DFT results

[DD-r²SCANH with spin-orbit coupling] Ba2GaTaO6 (Fm-3m): excess of the least direct gap over the band gap by DD-r2SCANH = 0.00 eV